Simulation summary

- bare Si(100) slab with p(2×2) dimer buckling, etch step CF3I(g) → CF3 (on 1 Si) + I (on 1 Si) (CF3I breaking its C-I bond), 1.18 nm² cell: r2SCAN+rVV10 zero-point correction to the activation barrier (from the adsorbed state) -0.02 eV, zero-point correction to the transition-state energy (relative to the separated reactants) -0.02 eV, zero-point correction to the adsorption energy before reaction 0.01 eV, zero-point correction to the reaction energy (from the separated reactants to the product) 0.02 eV
- hydroxylated m-HfO2(-111) with 2.3 terminal and 2.3 bridging OH per nm², reaction O-H* + TiF4 → O-TiF3* + HF (first ligand exchange), 1.31 nm² cell: r2SCAN+rVV10 zero-point correction to the activation barrier (from the adsorbed state) -0.09 eV, zero-point correction to the transition-state energy (relative to the separated reactants) -0.03 eV, zero-point correction to the adsorption energy before reaction 0.05 eV, zero-point correction to the reaction energy (from the separated reactants to the separated products) -0.04 eV
- (101) face of low cristobalite (SiO2) bearing 4.9 F atoms per nm², etch step (*O)SiF3 + HF(g) + NH3(g) → *OH + NH3(g) + SiF4(g) (HF breaking the last Si-O back bond, with NH3 as the proton's relay; once the site has reacted with 2 HF), 1.63 nm² cell: r2SCAN+rVV10 (remark: the saddle covers only a later part of the step) zero-point correction to the activation barrier (from the start of the path) -0.04 eV, zero-point correction to the transition-state energy (relative to the separated reactants) 0.25 eV
- otherwise clean GaN(10-10) surface, reaction CH3* + H* → CH4(g) (recombinative desorption) at two top atoms that face each other across a trough (Ga-CH3 and N-H), 1.32 nm² cell: r2SCAN+rVV10 zero-point correction to the activation barrier -0.14 eV, zero-point correction to the reaction energy (to the separated products) -0.07 eV
- H-terminated Ge(110), reaction GeCl4(g) + H* → GeCl3* + HCl(g) (exchange with a surface group; the two bonds swap partners) at a surface Ge atom, 1.36 nm² cell: r2SCAN+rVV10 zero-point correction to the activation barrier (from the adsorbed state) -0.09 eV, zero-point correction to the transition-state energy (relative to the separated reactants) -0.08 eV, zero-point correction to the adsorption energy before reaction 0.01 eV, zero-point correction to the reaction energy (from the separated reactants to the separated products) -0.04 eV
- clean GaSb(110), reaction AsH3(g) → AsH2* + H* (dissociative adsorption; AsH2 goes to the Ga atom and H to the Sb atom) at two bonded surface atoms (bare Ga and bare Sb), 1.58 nm² cell: r2SCAN+rVV10 zero-point correction to the activation barrier (from the adsorbed state) -0.10 eV, zero-point correction to the transition-state energy (relative to the separated reactants) -0.04 eV, zero-point correction to the adsorption energy before reaction 0.05 eV, zero-point correction to the reaction energy (from the separated reactants to the product) 0.00 eV
- pristine hexagonal La2O3(0001), ligand transfer O* + SOCl2 → O-SOCl* + Cl*, which hands Cl to a top La atom (originally bonded to 6 O), 1.20 nm² cell: r2SCAN+rVV10 zero-point correction to the activation barrier (from the adsorbed state) 0.00 eV, zero-point correction to the transition-state energy (relative to the separated reactants) 0.03 eV, zero-point correction to the adsorption energy before reaction 0.03 eV, zero-point correction to the reaction energy (from the separated reactants to the product) 0.07 eV
- clean AlAs(001) with the β form of the centred (4×4) reconstruction, reaction Al(CH3)3(g) → Al(CH3)2* + CH3* (dissociative adsorption) at the two atoms of one dimer (bare As and bare As), the dimer is the middle one of its block, 1.28 nm² cell: r2SCAN+rVV10 zero-point correction to the activation barrier (from the adsorbed state) 0.02 eV, zero-point correction to the transition-state energy (relative to the separated reactants) 0.04 eV, zero-point correction to the adsorption energy before reaction 0.02 eV, zero-point correction to the reaction energy (from the separated reactants to the product) 0.07 eV
- hydroxylated ZnO(10-10) (wurtzite) with 3.0 terminal OH, 3.0 bridging OH and 3.0 H2O per square nanometre, reaction O-H* + BCl3 → O-BCl2* + HCl (first ligand exchange), 1.34 nm² cell: r2SCAN+rVV10 (remark: other bonds change too; the saddle covers only part of the step) zero-point correction to the activation barrier (from the adsorbed state) 0.01 eV, zero-point correction to the transition-state energy (relative to the separated reactants) 0.02 eV
- hydroxylated α-Al2O3(0001) (15.3 bridging OH nm⁻²), reaction O-H* + O-Al(OiPr)2* → (O)2Al(OiPr)* + iPrOH (later ligand exchange; following O-H* + Al(OiPr)3 → O-Al(OiPr)2* + iPrOH; the grafted Al is bonded to one O and two OH of the surface), 1.37 nm² cell: r2SCAN+rVV10 zero-point correction to the activation barrier -0.09 eV, zero-point correction to the reaction energy (to the separated products) -0.03 eV